Calculated properties

Within HSE06, amorphous HfO2 (remark: a learned potential made the glass) is found to have a calculated band gap including tail states of 5.62 eV.
amorphous SrO–SiO$_{2}$–Sc$_{2}$O$_{3}$ (52.7 mol% SrO, 39.8 mol% SiO$_{2}$, 7.5 mol% Sc$_{2}$O$_{3}$) was studied in r²SCAN (remark: a learned potential made the glass), where its calculated band gap including tail states equals 4.203 eV.
amorphous Si94Ti6 oxynitride with 30% N was studied in r²SCAN (remark: a learned potential made the glass), where its calculated band gap including tail states equals 2.346 eV.
Within r²SCAN, amorphous Si64Ta27Ti9 oxynitride with 22% N (remark: a learned potential made the glass) is found to have a calculated band gap including tail states of 2.015 eV.
Within HSE06, amorphous Si$_{0.73}$Al$_{0.27}$O$_{1.36}$N$_{0.34}$ (remark: a learned potential made the glass) is found to have a calculated band gap including tail states of 4.810 eV.
amorphous Al47Si29Ta19Ti5 oxide was studied in HSE06 (remark: a learned potential made the glass), where its calculated band gap including tail states equals 4.750 eV.
amorphous Si$_{0.61}$Al$_{0.3}$Ti$_{0.09}$O$_{1.66}$N$_{0.13}$ was studied in HSE06 (remark: a learned potential made the glass), where its calculated band gap including tail states equals 3.604 eV.
amorphous Si$_{0.59}$Al$_{0.41}$O$_{1.37}$N$_{0.28}$ was studied in HSE06 (remark: a learned potential made the glass), where its calculated band gap including tail states equals 4.628 eV.
amorphous SiO$_{2}$–MgO–Sc$_{2}$O$_{3}$ (57.9 mol% SiO$_{2}$, 32.8 mol% MgO, 9.3 mol% Sc$_{2}$O$_{3}$) was studied in HSE06 (remark: a learned potential made the glass), where its calculated band gap including tail states equals 5.661 eV.
Within HSE06, amorphous Al$_{0.51}$Si$_{0.44}$La$_{0.05}$O$_{1.36}$N$_{0.24}$ (remark: a learned potential made the glass) is found to have a calculated band gap including tail states of 4.718 eV.
Within r²SCAN, amorphous Al$_{2}$O$_{3}$–Y$_{2}$O$_{3}$–SiO$_{2}$ (51.4 mol% Al$_{2}$O$_{3}$, 28.8 mol% Y$_{2}$O$_{3}$, 19.8 mol% SiO$_{2}$) (remark: a learned potential made the glass) is found to have a calculated band gap including tail states of 4.335 eV.
amorphous Al$_{0.47}$Si$_{0.37}$Y$_{0.16}$O$_{1.56}$N$_{0.08}$ was studied in HSE06 (remark: a learned potential made the glass), where its calculated band gap including tail states equals 5.056 eV.